Calculated properties

1. 2H-MoSe2 (space group P63/mmc), interstitial Cl: DD-RSH-CAM Cl–Se nearest-neighbour bond length for charge +1 2.25 Å, Cl–Se nearest-neighbour bond length for charge -1 2.71 Å